Calculated properties

[HSE06 ΔSCF on r2SCAN+rVV10 geometries] amine-functionalized monoclinic HfO₂(001) bearing 3.8 bridging NH₂ and 3.8 bridging OH groups per square nanometer, surface Hf atom (bonded to 6 O and N, and to F of the adsorbate; 1.6 Å below the adsorbate-free surface's top heavy atom) beside intact adsorbed MoF6, coverage 0.95 per nm² (remark: its lab check passed, but had no case like this; the surface is metastable, as it has a lower form; at best metastable, as a reacted form is lower; less sure for a transition metal in a compound): core-level Hf 4f7/2 binding-energy shift (relative to the substrate's own line) = 0.45 eV